First-principles data

ScRe2SiC (space group Cmcm) by PBE (remark: without LO-TO splitting) -> top zone-centre optical mode 947 1/cm
Ge5Si (space group Imm2) by GFN1-xTB (tight binding) (remark: without LO-TO splitting) -> top zone-centre optical mode 312 1/cm
Ta3Ag3Sn2 (space group P4mm) by PET-OMat-S (machine-learned potential) (remark: without LO-TO splitting) -> top zone-centre optical mode 163 1/cm
GaVO4 (space group Cmmm) by MACE-MPA-0+D3(BJ) (machine-learned potential) (remark: without LO-TO splitting) -> top zone-centre optical mode 757 1/cm
B2 CoGa (space group Pm-3m), +1.6% uniaxial strain along [111], other dimensions held by PBE (remark: without LO-TO splitting) -> top zone-centre optical mode 228 1/cm
ordered Sn0.2Si0.8C (space group P3m1) by GFN1-xTB (tight binding) (remark: without LO-TO splitting) -> top zone-centre optical mode 877 1/cm
In5ScN6 (space group Cm) by GFN1-xTB (tight binding) (remark: without LO-TO splitting) -> top zone-centre optical mode 611 1/cm
InBNAs (space group R3m) by PET-OMat-S (machine-learned potential) (remark: without LO-TO splitting) -> top zone-centre optical mode 921 1/cm
BaNi2GeAs (space group C2/m) by SevenNet-0 (machine-learned potential) (remark: without LO-TO splitting) -> top zone-centre optical mode 247 1/cm
LuTaO4 (space group P-4m2) by PBE (remark: without LO-TO splitting) -> top zone-centre optical mode 648 1/cm
Ru4Ni4Ge3Si5 (space group Pm) by MACE-MPA-0 (machine-learned potential) (remark: without LO-TO splitting) -> top zone-centre optical mode 368 1/cm
Ti (space group P6/mmm), +0.8% biaxial strain in the (11-20) plane by GFN1-xTB (tight binding) (remark: without LO-TO splitting) -> top zone-centre optical mode 280 1/cm
SnO, sheet, +2% biaxial strain in its plane by PBE (remark: without LO-TO splitting) -> top zone-centre optical mode 485 1/cm
InGaSSe, sheet, +0.75% biaxial strain in its plane by PBE (remark: without LO-TO splitting) -> top zone-centre optical mode 297 1/cm
GaInB2N4 (space group Cm) by PBEsol (remark: without LO-TO splitting) -> top zone-centre optical mode 965 1/cm
In2GaSb2P (space group Cm) by revPBE+D3(BJ) (remark: doubtful: the pseudopotential, basis or grid may have caused an error; without LO-TO splitting) -> top zone-centre optical mode 344 1/cm